DFT results

Within HSE03, the (11-20) facet of Be3CdS3Se (space group R3m, no. 160) (film 9.0 angstroms in thickness) is found to have an IP of 5.8 eV.

Within DFT (PBE), Ge replacing Si (Ge_{Si}) (next to 6 Co and 3 Ti) in TiCoSi (titanium cobalt silicide) (space group P-62m, no. 189) (Ge doping level: 11.1%) is found to have a D(E) averaged from about 0.4 eV below to about 0.4 eV above EF of 0.732 states/eV per atom.

Within PET-MAD-S 1.6 (machine-learned potential), a sheet of NbWSe4 (space group C2/m) (1 layer) (remark: doubtful: it includes the strain energy of another functional's geometry) is found to have an enthalpy of formation of -0.8 eV per atom.

Within DFT (LDA), a neutral P-on-S antisite (site 1 of 6) in SnPS3 (space group Pc) (40-atom cell) (remark: doubtful: the moment doesn't fit the electron count, so bands are partly filled on this k-mesh) is found to have a M_tot per cell of 0.731 μ_B and a max. atomic spin moment ms of 0.115 μ_B.

CdMgZn2Se2Te2 (space group Cmm2, no. 35) was studied in DFT (PBE), where its speed of sound (longitudinal, polycrystalline) equals 3.731 km/s, its transverse wave speed cT in a polycrystalline solid equals 1.925 km/s and its Debye temperature from elastic constants equals 208.9 K.

Zn4Sn4SbP7 (space group P1) was studied in DFT (PBEsol), where its hole effective mass (harmonic mean over directions) equals 0.113 m_0 and its energy relative to the composition-weighted average of ZnSnSb2 and ZnSnP2 in their I-42d forms equals 21.36 meV atom⁻¹.

The (110) facet of intermetallic Mo2Pt3Pd (space group Pmm2, no. 25) (film 6.7 angstroms in thickness) was studied in DFT (PBE), where its WF equals 5.0 eV.

Within PBEsol+U, MnZnF2Cl2 (space group Cmmm, no. 65) is found to have a magnetic moment of 0.8 Bohr magnetons per atom.